Compound  Symmetry  Case  experiment  Functional  Theoretical band gap [eV]
Pd₅Au₂Zn₂  C2/m, no. 12  (010) face, 4.0 Å thick film  -  SG4  0.0
Y₃Ag₂Si₄  C2/m, no. 12  (010) face, 6.3 Å thick film  -  HSE12s+SOC  0.0
PtAu  Pmmn, no. 59  -  Au0.5Pt0.5 (alloy): band gap 0 eV (metallic, no gap)  HSE12s  0.0
In4GaAsSb4  Imm2  -  -  r²SCAN+D4  0.0
Sc3RhGa3Si2  P-62m  -  -  HSE12  0.0
InBiS₂  P2₁/m, no. 11  -  -  HSE06  0.0
BaCa₃Pd  P6₃/mmc, no. 194  (10-10) face, 21.1 Å thick film  -  HSE06  0.0
FrLiPo  P4/nmm, no. 129  (100) face, 7.7 Å thick film  -  HSE06  1.9